Computed values

1. wurtzite GaN with Sc on 8.33% of the cation sites, (0001) film at -2% biaxial strain, one quasi-random Ga44Sc4N48 cell: r2SCAN+rVV10 Q_Bader(Ga), mean 1.67 e, Q_Bader(Sc), mean 1.89 e, Q_Bader(N), mean -1.68 e
2. GaN (wurtzite), La content 33.3% of cation sites, film orientation (0001), -2% biaxial strain, Ga₃₂La₁₆N₄₈ simulation cell, one quasi-random structure: r2SCAN+rVV10 Q_Bader(Ga), mean 1.59 e, Q_Bader(La), mean 1.82 e, Q_Bader(N), mean -1.67 e
3. h-BN-like GaN constrained to flat layers with 33.3% cation-site Sc forming continuous columns along [0001], Ga₃₂Sc₁₆N₄₈ periodic cell, no epitaxial constraint, relaxed lattice: r2SCAN+rVV10 Q_Bader(Ga), mean 1.67 e, Q_Bader(Sc), mean 1.90 e, Q_Bader(N), mean -1.75 e
4. GaN (wurtzite), Nd content 25% of cation sites, σ = 0, single SQS configuration, Ga₃₆Nd₁₂N₄₈: r2SCAN+rVV10 Q_Bader(Ga), mean 1.62 e, Q_Bader(Nd), mean 1.88 e, Q_Bader(N), mean -1.68 e
5. Mg/Ti co-doped rocksalt GaN with 25% Mg and 25% Ti on the cation sites, σ = 0, single SQS configuration, Ga₂₄Mg₁₂Ti₁₂N₄₈: r2SCAN+rVV10 Q_Bader(Ga), mean 1.73 e, Q_Bader(Ti), mean 2.09 e, Q_Bader(Mg), mean 1.72 e, Q_Bader(N), mean -1.82 e
6. zincblende GaN with 41.7% In cation substitution, σ = 0, single SQS configuration, Ga₂₈In₂₀N₄₈: r2SCAN+rVV10 Q_Bader(Ga), mean 1.64 e, Q_Bader(In), mean 1.54 e, Q_Bader(N), mean -1.60 e
7. wurtzite GaN with 8.33% of the anions replaced by As, Ga₄₈N₄₄As₄ periodic cell, no epitaxial constraint, relaxed lattice: r2SCAN+rVV10 Q_Bader(Ga), mean 1.59 e, Q_Bader(N), mean -1.65 e, Q_Bader(As), mean -1.05 e
8. GaN (wurtzite), In content 33.3% of cation sites, film orientation (0001), +2% biaxial strain, Ga₃₂In₁₆N₄₈ simulation cell, one quasi-random structure: r2SCAN+rVV10 Q_Bader(Ga), mean 1.65 e, Q_Bader(In), mean 1.56 e, Q_Bader(N), mean -1.62 e
9. wurtzite AlN with Ga on 66.7% of the cation sites, stress-free, one quasi-random Ga32Al16N48 cell: r2SCAN+rVV10 Q_Bader(Ga), mean 1.67 e, Q_Bader(Al), mean 2.50 e, Q_Bader(N), mean -1.94 e
10. random zinc-blende Ga0.75In0.25Sb alloy: r2SCAN ⟨q_Bader(Ga)⟩ 0.39 e, ⟨q_Bader(In)⟩ 0.51 e, ⟨q_Bader(Sb)⟩ -0.42 e
11. Ga₀.₇₅Sc₀.₂₅N (wurtzite), Al content 25% of cation sites, σ = 0, single SQS configuration, Ga₂₄Sc₁₂Al₁₂N₄₈: r2SCAN+rVV10 Q_Bader(Ga), mean 1.64 e, Q_Bader(Al), mean 2.49 e, Q_Bader(Sc), mean 1.89 e, Q_Bader(N), mean -1.92 e
12. Mg-Si co-doped h-BN-like GaN (25% Mg, 25% Si of cation sites), constrained to be planar, σ = 0, single SQS configuration, Ga₂₄Mg₁₂Si₁₂N₄₈: r2SCAN+rVV10 Q_Bader(Ga), mean 1.70 e, Q_Bader(Mg), mean 1.71 e, Q_Bader(Si), mean 3.11 e, Q_Bader(N), mean -2.06 e